DFT (r2SCAN) predicts that Gd3FeGaS7 in P63 has a nearest-neighbour Ga–S distance of 2.24 Å, a nearest-neighbour Fe–S distance of 2.48 Å and a nearest-neighbour Gd–S distance of 2.78 Å.
DFT (r2SCAN) predicts that Co7B3 in P6_3mc (remark: metallic, and in good metals electrons carry most of the heat) has a bulk modulus divided by modulus of rigidity of 2.26, a longitudinal speed of sound of 6.98 km s⁻¹, a S-wave velocity V_S of 3.68 km s⁻¹, a Debye sound velocity v_D of 4.11 km s⁻¹, a θ_Debye of 589 K and a minimal lattice thermal conductivity (k_min) of 1.8 W/(m·K).
hybrid DFT (HSE06) predicts that C9H11NO4S in P2_1 has a calculated direct band gap of 5.26 eV and a calculated band gap with SOC of 5.16 eV.
DFT (r2SCAN) predicts that PdAuGa2 in P2_1/m has a product of resistivity and electron mean free path along the least favourable axis of 13.1 ×10⁻¹⁶ Ω m².